crystal & symmetry & system & functional & remark & result \\
\hline
Ti$_2$Ir$_3$Sn$_2$(11$\bar{2}$0) surface & No. 160 & thickness t = 6.6 Å & BEEF-vdW & - & density of states within about 0.2 eV of the Fermi level 0.581 states/eV per atom \\
TiV$_5$ & - & (110) thin film, around 14 Å thick, {211} surface in the parent cubic setting, substitutional Cr on the outermost V sites & DFT-PBEsol & - & density of states within about 0.2 eV of the Fermi level 1.500 states/eV per atom \\
Ir4Al & - & (100) film, about 9 Å thick ({310} on the underlying cubic axes), with Pt for the outermost Ir & HSE12s & - & density of states within about 0.2 eV of the Fermi level 0.539 states/eV per atom \\
MgCuP(10$\bar{1}$0) surface & No. 189 & thickness t = 21.7 Å & DFT-PBEsol & doubtful & density of states within about 0.2 eV of the Fermi level 0.113 states/eV per atom \\
Hf$_2$AgZn$_2$(100) surface & No. 127 & thickness t = 10.0 Å & DFT (r2SCAN) & - & density of states within about 0.2 eV of the Fermi level 0.756 states/eV per atom \\
ScAu$_5$(10$\bar{1}$0) surface & No. 189 & thickness t = 17.3 Å & SG4 & - & density of states within about 0.2 eV of the Fermi level 0.496 states/eV per atom \\
SrRuRhP$_2$(100) surface & No. 119 & thickness t = 5.9 Å & DFT-PBEsol & - & density of states within about 0.2 eV of the Fermi level 0.704 states/eV per atom \\
manganese monoboride(100) surface & No. 63 & thickness t = 5.8 Å & hybrid DFT (HSE06) & - & density of states within about 0.2 eV of the Fermi level 0.271 states/eV per atom; spin polarisation near the Fermi level 6.07 %; largest spin moment on one atom 3.805 μB \\
Zr$_2$Ge(10$\bar{1}$0) surface & No. 189 & thickness t = 19.2 Å & SOGGA & - & density of states within about 0.2 eV of the Fermi level 0.839 states/eV per atom \\
plutonium(III) iodide & No. 63 & 2D slab, layer count 2 & rVV10 & doubtful & density of states within about 0.2 eV of the Fermi level 1.375 states/eV per atom; spin polarisation near the Fermi level 100 % \\
Sc6As5Se & C2/m & (010) surface, 5.7 Å film & DFT (LDA) & - & density of states within about 0.2 eV of the Fermi level 0.531 states/eV per atom \\
YCu3P2 & P-3m1 & (11-20) surface, 7.9 Å film & r2SCAN+rVV10 & - & density of states within about 0.2 eV of the Fermi level 0.102 states/eV per atom \\
LaHfAu$_2$Ga$_2$(11$\bar{2}$0) surface & No. 187 & thickness t = 6.7 Å & DFT-PBEsol & - & density of states within about 0.2 eV of the Fermi level 0.870 states/eV per atom \\
MgIrZn$_2$ & No. 119 & - & DFT (LDA) & - & density of states within about 0.2 eV of the Fermi level 0.358 states/eV per atom; mean Fermi velocity 6.572 10⁵ m/s \\
PtSeTe(010) surface & No. 11 & thickness t = 5.9 Å & hybrid DFT (HSE06) & - & density of states within about 0.2 eV of the Fermi level 0.307 states/eV per atom \\
Pd$_4$CuSn(010) surface & No. 12 & thickness t = 8.6 Å & DFT (r2SCAN) & - & density of states within about 0.2 eV of the Fermi level 0.409 states/eV per atom \\
Fe$_8$Si & No. 139 & - & rMS-RPBEl & - & density of states within about 0.2 eV of the Fermi level 0.915 states/eV per atom; spin polarisation near the Fermi level 12.13 %; largest spin moment on one atom 1.552 μB \\
Nb$_6$MoRu(100) surface & No. 139 & thickness t = 9.1 Å & DFT-PBEsol & - & density of states within about 0.2 eV of the Fermi level 0.894 states/eV per atom \\
Au2Ag3 & R-3m & - & r2SCAN-L & - & density of states within about 0.2 eV of the Fermi level 0.264 states/eV per atom \\
Ru$_2$CoNi & No. 187 & - & DFT (r2SCAN) & - & density of states within about 0.2 eV of the Fermi level 0.921 states/eV per atom; mean Fermi velocity 3.743 10⁵ m/s; spin polarisation near the Fermi level 16.72 %; largest spin moment on one atom 1.557 μB \\
SrAgIn$_2$(11$\bar{2}$0) surface & No. 166 & thickness t = 7.0 Å & DFT (LDA) & - & density of states within about 0.2 eV of the Fermi level 0.647 states/eV per atom \\
Lu2Cu2In & P4/mbm & - & r2SCAN+SOC & - & density of states within about 0.2 eV of the Fermi level 0.659 states/eV per atom \\
ZrPt$_7$Si$_2$(100) surface & No. 139 & thickness t = 7.9 Å & DFT-PBEsol & - & density of states within about 0.2 eV of the Fermi level 0.451 states/eV per atom \\
Co4Cu & R-3m & - & N12 & - & density of states within about 0.2 eV of the Fermi level 1.000 states/eV per atom; spin polarisation near the Fermi level -70.04 %; largest spin moment on one atom 1.563 μB \\
Ni$_5$Ge(010) surface & No. 65 & thickness t = 5.2 Å & HISS & - & density of states within about 0.2 eV of the Fermi level 0.210 states/eV per atom; spin polarisation near the Fermi level 54.06 %; largest spin moment on one atom 0.852 μB \\
MgPd$_5$Al$_4$(101) surface & No. 123 & thickness t = 8.9 Å & DFT-PBEsol & - & density of states within about 0.2 eV of the Fermi level 0.404 states/eV per atom \\
BaPtBi3 & Pmn21 & (010) surface, 13.1 Å film & r2SCAN+D3(BJ) & - & density of states within about 0.2 eV of the Fermi level 0.429 states/eV per atom \\
MgY2Se3 & I4/mmm & - & mBEEF & - & density of states within about 0.2 eV of the Fermi level 0.286 states/eV per atom \\
Li2IrSi3 & P63/mmc & (10-10) surface, 12.9 Å film & DFT (r2SCAN) & - & density of states within about 0.2 eV of the Fermi level 0.230 states/eV per atom \\
IrRh2Pt & P4/mmm & (110) surface, 3.8 Å film & DFT-PBEsol & - & density of states within about 0.2 eV of the Fermi level 1.977 states/eV per atom \\
WFePt$_2$(110) surface & No. 123 & thickness t = 5.8 Å & r2SCAN+rVV10 & - & density of states within about 0.2 eV of the Fermi level 0.750 states/eV per atom; spin polarisation near the Fermi level -33.25 %; largest spin moment on one atom 3.415 μB \\
ZrNi$_2$In$_5$(100) surface & No. 139 & thickness t = 6.5 Å & DFT (LDA) & - & density of states within about 0.2 eV of the Fermi level 0.605 states/eV per atom \\